DFT results

Calculations on PbMgF6 in R-3 with r2SCAN+rVV10 (remark: or more) yield an energy separation to the next conduction band at the CBM of 5.00 eV and a smallest splitting between the lowest and next conduction bands near the conduction band minimum of 5.00 eV.